Computed values

We ran transition-state theory on r²SCAN+rVV10 on the reaction Mo(NMe2)4 → C8H23MoN4* + H* (by C-H scission; Mo(NMe2)4 = tetrakis(dimethylamido)molybdenum) at a full inhibitor layer of aniline (bound by aniline → C6H6N* + ½ H2; 2.0 per nm²) on bare W(110) surface (1.48 nm² cell, gas at 10 Pa) (remark: not checked against measurements; an unconfirmed saddle; assumes that the H is carried off; with estimated vibrations) and found that its log10 of the net rate per site in s⁻¹, ignoring competing reactions (150 °C) is -1.3, its log10 of the net rate per site in s⁻¹, ignoring competing reactions (250 °C) is -2.3 and its log10 of the net rate per site in s⁻¹, ignoring competing reactions (350 °C) is -2.9. We ran transition-state theory on ωB97M-V//r²SCAN+rVV10 on the reaction Ru(chd)(CO)2* + H2 → Ru(chd)(CO)2(H2) (which leaves the surface) on amorphous SiO2 with 4.1 OH per nm², carrying the product of Ru(chd)(CO)3 → Ru(chd)(CO)2* + CO (1.45 nm² cell, gas at 10 Pa) (remark: not checked against measurements; a higher saddle may lie on the way; one patch of a glass that a learned potential made; the precursor's own reaction is doubtful; the slab has a lower form) and found that its log10 of the net rate per site in s⁻¹, ignoring competing reactions (150 °C) is 1.6, its log10 of the net rate per site in s⁻¹, ignoring competing reactions (250 °C) is 2.2, its log10 of the net rate per site in s⁻¹, ignoring competing reactions (350 °C) is 2.6 and its log10 of the net rate per site in s⁻¹, ignoring competing reactions (450 °C) is 2.9. When the reaction O-H* + HfCp2Me2 → O-Hf(C5H5)Me2* + CpH (HfCp2Me2 = bis(cyclopentadienyl)dimethylhafnium) on TiN(111) with θ(O) = 1 at the next N sites and θ(H) = 1/3 on top of the O (0.93 nm² cell, gas at 10 Pa) is calculated with transition-state theory on r²SCAN+rVV10 (remark: this method missed its lab check on sticking probabilities; a lower path may exist; a structure isn't fully relaxed; crowded by its periodic images; the path was followed in a higher electronic state; the saddle may be that of another motion; with estimated vibrations), the log10 of the net rate per site in s⁻¹, ignoring competing reactions (150 °C) is -11.0, the log10 of the net rate per site in s⁻¹, ignoring competing reactions (250 °C) is -9.2, the log10 of the net rate per site in s⁻¹, ignoring competing reactions (350 °C) is -7.9 and the log10 of the net rate per site in s⁻¹, ignoring competing reactions (450 °C) is -7.0. We ran transition-state theory on r²SCAN+rVV10 on the reaction MoCp2H2 → C10H11Mo* + H* (by C-H scission; MoCp2H2 = bis(cyclopentadienyl)dihydridomolybdenum) at a full inhibitor layer of bis(dimethylamino)dimethylsilane (bound by SiMe2(NMe2)2 → SiC6H17N2* + ½ H2; 2.0 per nm²) on bare Mo(110) surface (1.54 nm² cell, gas at 10 Pa) (remark: not checked against measurements; from a constrained structure, not a true saddle; the inhibitors move aside, over an unknown barrier; the top may be a constrained point on the way into the layer; with estimated vibrations) and found that its log10 of the net rate per site in s⁻¹, ignoring competing reactions (150 °C) is -8.8, its log10 of the net rate per site in s⁻¹, ignoring competing reactions (250 °C) is -7.3 and its log10 of the net rate per site in s⁻¹, ignoring competing reactions (350 °C) is -6.3. When the reaction O-H* + MoO2Br2 → O-MoOBr2(OH)* on a-Al₂O₃ with a surface OH coverage of 7.2 per nm² (1.11 nm² cell, gas at 10 Pa) is calculated with transition-state theory on rev-vdW-DF2//r²SCAN+rVV10 (remark: this method missed its lab check on sticking probabilities; includes a surface proton's move; one patch of a glass that a learned potential made; the product can fall back, so it assumes a further step that takes 1 s; the slab has a lower form; with estimated vibrations), the log10 of the net rate per site in s⁻¹, ignoring competing reactions (150 °C) is -6.3, the log10 of the net rate per site in s⁻¹, ignoring competing reactions (250 °C) is -6.9, the log10 of the net rate per site in s⁻¹, ignoring competing reactions (350 °C) is -8.1 and the log10 of the net rate per site in s⁻¹, ignoring competing reactions (450 °C) is -8.9. When the reaction [C6H4N3]* + HfCl4 → Cl* + [C6H4N3]HfCl3 at a full inhibitor layer of benzotriazole (bound by benzotriazole + NH2* → C6H4N3* + NH3; 3.4 per nm²) on amorphous Si₃N₄ surface with 4.3 NH₂ nm⁻² and 4.3 NH nm⁻² (1.16 nm² cell, gas at 10 Pa) is calculated with transition-state theory on optB88-vdW//r²SCAN+rVV10 (remark: not checked against measurements; its edge-sharing tetrahedra may be unusually reactive; one patch of a glass that a learned potential made; the slab has a lower form; with estimated vibrations), the log10 of the net rate per site in s⁻¹, ignoring competing reactions (150 °C) is -15.6, the log10 of the net rate per site in s⁻¹, ignoring competing reactions (250 °C) is -12.9 and the log10 of the net rate per site in s⁻¹, ignoring competing reactions (350 °C) is -11.1. We ran transition-state theory on rev-vdW-DF2//r²SCAN+rVV10 on the reaction [C4H10O3P]H* + HfI4 → [C4H10O3P]HfI3* + HI at a full inhibitor layer of butylphosphonic acid (bound by BuPO3H2 → PC4H10O3* + ½ H2; 5.7 per nm²) on bare Ru(0001) surface (1.57 nm² cell, gas at 10 Pa) (remark: not checked against measurements; from a constrained structure, not a true saddle; the final products' energy is unknown; the reference layer relaxed to a lower form; with estimated vibrations) and found that its log10 of the net rate per site in s⁻¹, ignoring competing reactions (150 °C) is -44.6, its log10 of the net rate per site in s⁻¹, ignoring competing reactions (250 °C) is -36.4 and its log10 of the net rate per site in s⁻¹, ignoring competing reactions (350 °C) is -30.8. We ran transition-state theory on r²SCAN+rVV10 on the reaction MoCl5 → MoCl4* + Cl* on bare NiAl(110) (0.92 nm² cell, gas at 10 Pa) (remark: this method missed its lab check on sticking probabilities; a higher saddle may lie on the way; an upper limit; no saddle was found) and found that its log10 of the net rate per site in s⁻¹, ignoring competing reactions (150 °C) is 4.2, its log10 of the net rate per site in s⁻¹, ignoring competing reactions (250 °C) is 4.1, its log10 of the net rate per site in s⁻¹, ignoring competing reactions (350 °C) is 4.1 and its log10 of the net rate per site in s⁻¹, ignoring competing reactions (450 °C) is 4.1. When the reaction Ru(CO)3(tmm·H)* + H2 → RuH(CO)3* + tmm·H2 on hydroxylated monoclinic ZrO2(-111), with 4.5 bridging OH per nm², carrying the product of O-H* + Ru(tmm)(CO)3 → O-Ru(CO)3(tmm·H)* (1.33 nm² cell, gas at 10 Pa) is calculated with transition-state theory on HSE06-D3(BJ)//r²SCAN+rVV10 (remark: not checked against measurements; with estimated vibrations), the log10 of the net rate per site in s⁻¹, ignoring competing reactions (150 °C) is -10.1, the log10 of the net rate per site in s⁻¹, ignoring competing reactions (250 °C) is -7.7, the log10 of the net rate per site in s⁻¹, ignoring competing reactions (350 °C) is -6.0 and the log10 of the net rate per site in s⁻¹, ignoring competing reactions (450 °C) is -4.9. When the reaction C3H7Cl2OSi* + H2O → C3H8Cl2OSi + OH* at a full inhibitor layer of trichloro(propyl)silane (bound by Si(nPr)Cl3 + H* → SiC3H7Cl2* + HCl; 2.5 per nm²) on a-HfO₂ with a surface OH coverage of 6.7 per nm² (1.19 nm² cell, gas at 10 Pa) is calculated with transition-state theory on HSE06-D3(BJ)//r²SCAN+rVV10 (remark: r2SCAN+rVV10 missed its lab check on layers' densities and losses; one patch of a glass that a learned potential made; the loss may only thin the layer), the log10 of the net rate per site in s⁻¹, ignoring competing reactions (150 °C) is -5.7, the log10 of the net rate per site in s⁻¹, ignoring competing reactions (250 °C) is -3.4, the log10 of the net rate per site in s⁻¹, ignoring competing reactions (350 °C) is -2.4 and the log10 of the net rate per site in s⁻¹, ignoring competing reactions (450 °C) is -2.0. We ran transition-state theory on HSE06-D3(BJ)//r²SCAN+rVV10 on the reaction O-H* + MoO2Br2 → O-MoOBr2(OH)* on amorphous WO3 with 4.1 OH per nm² (a model of tungsten's native oxide) (1.46 nm² cell, gas at 10 Pa) (remark: r2SCAN+rVV10 missed its lab check on sticking probabilities; a lower path may exist; includes a surface proton's move; one patch of a glass that a learned potential made; the product can fall back, so it assumes a further step that takes 1 s; with estimated vibrations) and found that its log10 of the net rate per site in s⁻¹, ignoring competing reactions (150 °C) is -4.9, its log10 of the net rate per site in s⁻¹, ignoring competing reactions (250 °C) is -6.7, its log10 of the net rate per site in s⁻¹, ignoring competing reactions (350 °C) is -7.9 and its log10 of the net rate per site in s⁻¹, ignoring competing reactions (450 °C) is -8.8. When the reaction O-[C4H12NSi]* + HfCl4 → O-HfCl3* + [C4H12NSi]Cl* at a full inhibitor layer of bis(dimethylamino)dimethylsilane (bound by SiMe2(NMe2)2 + H* → SiC4H12N* + C2H7N; 2.0 per nm²) on amorphous TiO2 with 4.1 OH per nm² (1.46 nm² cell, gas at 10 Pa) is calculated with transition-state theory on optB88-vdW//r²SCAN+rVV10 (remark: not checked against measurements; one patch of a glass that a learned potential made; the product can fall back, so it assumes a further step that takes 1 s; with estimated vibrations), the log10 of the net rate per site in s⁻¹, ignoring competing reactions (150 °C) is -4.5, the log10 of the net rate per site in s⁻¹, ignoring competing reactions (250 °C) is -5.6 and the log10 of the net rate per site in s⁻¹, ignoring competing reactions (350 °C) is -6.9. We ran transition-state theory on rev-vdW-DF2//r²SCAN+rVV10 on the reaction Cl* + MoO2Cl2 → MoO2Cl3* (bound by one of its O in the place of that Cl) on Si(100)-(2×1) with two Cl per dimer, one on each dimer atom (1.18 nm² cell, gas at 10 Pa) (remark: this method missed its lab check on sticking probabilities; the product can fall back, so it assumes a further step that takes 1 s; with estimated vibrations) and found that its log10 of the net rate per site in s⁻¹, ignoring competing reactions (150 °C) is -11.6, its log10 of the net rate per site in s⁻¹, ignoring competing reactions (250 °C) is -12.1, its log10 of the net rate per site in s⁻¹, ignoring competing reactions (350 °C) is -12.4 and its log10 of the net rate per site in s⁻¹, ignoring competing reactions (450 °C) is -12.6. When the reaction [C5H4N]* + Ru(EtCp)2 → EtCp* + [C5H4N]Ru(EtCp)* (Ru(EtCp)2 = bis(ethylcyclopentadienyl)ruthenium) at a full inhibitor layer of pyridine (bound by pyridine → C5H4N* + ½ H2; 4.7 per nm²), less one molecule per cell, on bare Cu(111) surface (1.48 nm² cell, gas at 10 Pa) is calculated with transition-state theory on optB88-vdW//r²SCAN+rVV10 (remark: not checked against measurements; from a constrained structure, not a true saddle; the final products' energy is unknown; with estimated vibrations), the log10 of the net rate per site in s⁻¹, ignoring competing reactions (150 °C) is -44.4, the log10 of the net rate per site in s⁻¹, ignoring competing reactions (250 °C) is -36.0 and the log10 of the net rate per site in s⁻¹, ignoring competing reactions (350 °C) is -30.3. When the reaction O-H* + RuCpEt(CO)2 → O-Ru(C5H5)(CO)2* + C2H6 (RuCpEt(CO)2 = dicarbonyl(cyclopentadienyl)(ethyl)ruthenium) on Cu2O(100) with 5.6 bridging OH per nm² (a model of copper's native oxide) (1.43 nm² cell, gas at 10 Pa) is calculated with transition-state theory on optB88-vdW//r²SCAN+rVV10 (remark: r2SCAN+rVV10 missed its lab check on sticking probabilities; with estimated vibrations), the log10 of the net rate per site in s⁻¹, ignoring competing reactions (150 °C) is -11.1, the log10 of the net rate per site in s⁻¹, ignoring competing reactions (250 °C) is -9.3, the log10 of the net rate per site in s⁻¹, ignoring competing reactions (350 °C) is -8.1 and the log10 of the net rate per site in s⁻¹, ignoring competing reactions (450 °C) is -7.2. We ran transition-state theory on ωB97M-V//r²SCAN+rVV10 on the reaction C3H9Si* + H2O → C3H10OSi + H* at a full inhibitor layer of (dimethylamino)trimethylsilane (bound by SiMe3(NMe2) + H* → SiC3H9* + C2H7N; 3.9 per nm²) on a-Ta₂O₅ with a surface OH coverage of 4.7 per nm² (1.27 nm² cell, gas at 10 Pa) (remark: r2SCAN+rVV10 missed its lab check on layers' densities and losses; a higher saddle may lie on the way; one patch of a glass that a learned potential made; the loss may only thin the layer; the slab has a lower form; with estimated vibrations) and found that its log10 of the net rate per site in s⁻¹, ignoring competing reactions (150 °C) is -12.0, its log10 of the net rate per site in s⁻¹, ignoring competing reactions (250 °C) is -9.4, its log10 of the net rate per site in s⁻¹, ignoring competing reactions (350 °C) is -7.7 and its log10 of the net rate per site in s⁻¹, ignoring competing reactions (450 °C) is -6.4.